At the GGA-PBEsol level, tetragonal Ni11AgZnSb3 (P4mm) shows a density of states N(E) averaged over approximately EF ± 0.4 eV of 0.783 states/eV per atom.
At the r²SCAN level, the (11-20) surface plane of rhombohedral AuCuF6 (R-3) (10.6 Å thick) shows a surface energy of 0.51 J m⁻².